β-Si3N4 (0001) face with 6.0 F/nm² plus 6.0 NH/nm², one impact of a neutral 25 eV Ar atom, along the normal, straight-in line passing 0.15 Å from H (z = +0.7 Å) and 0.52 Å from N (z = −0.2 Å), z from the top, slab at 0 K; r2SCAN molecular dynamics (remark: one trajectory, not a mean); peak recoil kinetic energy of any single H atom in the slab 2.16 eV; peak recoil kinetic energy of any single F atom in the slab 0.44 eV
TiN(111), with a full layer of NH in the places of the next N, one impact of a neutral 25 eV Ar atom, incident along the normal, on a line that passes 1.44 Å from H 1.0 Å above the top and 1.54 Å from H 1.0 Å above the top, slab at 0 K; r2SCAN molecular dynamics (remark: one trajectory, not a mean); peak recoil kinetic energy of any single H atom in the slab 0.44 eV